Formula; Space group; System; Theory; Median mean free path of heat carriers [nm]; Median v_g (heat carriers) [km/s]; Median phonon lifetime (heat-carrying modes) [ps]
WCu2Te4; P-42m, #111; at 300 kelvin; r2SCAN+rVV10; 53; 1.5; 31